Simulation summary

formula  symmetry  case  theory  F–Al nearest-neighbour bond length for charge 0 [Å]  magnitude of the F displacement from its lattice site for defect charge 0 [Å]
cubic GaAl3P4  No. 215  F_P center, chemically ordered alloy  r2SCAN  1.86  1.23